First-principles data

[vdW-DF3-opt1] Sr2Ni2In3Sn3 in C2 (remark: doubtful: it includes the strain energy of another functional's geometry): SrNiSn3–SrNiIn3 mixing energy (I4mm endmembers as reference) = -15.60 meV/atom